Computed values

At the DFT-PBEsol level, CaV₂O₆ (space group C2/m, monoclinic) shows an average volume per atom of 14.5 Å³ per atom.